{"compound": "LiSr2B5O10", "space_group": "P21/m", "method": "r2SCAN meta-GGA", "electron DOS effective mass [m₀]": 0.65, "conduction-band effective DOS at 300 K [per cm³]": 1.3e+19, "spacing of the two lowest CBs [eV]": 0.32, "hole effective mass mh* [m₀]": 5.1, "hole density-of-states effective mass [m₀]": 8.4, "effective density of states in the valence band at 300 K [per cm³]": 6.1e+20}
{"compound": "MnHfF6", "space_group": "C2/m", "method": "r²SCAN+U+rVV10", "intralayer electron effective mass [m₀]": 0.62, "electron DOS effective mass [m₀]": 0.42, "conduction-band effective DOS at 300 K [per cm³]": 6.8e+18, "energy distance to the next-lowest conduction band with the same spin orientation [eV]": 0.97, "absolute energy difference between the majority- and minority-spin conduction band edges [eV]": 0.30, "hole effective mass mh* [m₀]": 2.2}
{"compound": "LiNpClF4", "space_group": "C2/m", "method": "HSE06 hybrid DFT", "theoretical VBM–CBM gap [eV]": 3.60}
{"compound": "CaNpRh5P2", "space_group": "P4/mmm", "method": "r2SCAN meta-GGA", "DOS(EF) [per eV per atom]": 0.41}